Simulation summary

| compound | symmetry | system | functional | remark | (−1/−2) double acceptor level above the valence band [eV] | (−1/−2) double acceptor level below the conduction band [eV] |
|---|---|---|---|---|---|---|
| Al7 B1 N8 | Cm | Cr<sub>B</sub>, chemically ordered alloy | r2SCAN with HSE06 band edges | less sure for a partly filled d or f shell; the carriers may be the host's own; a charge may not be stable; the host's gap may be too narrow; this method missed its lab check | 4.71 | 0.38 |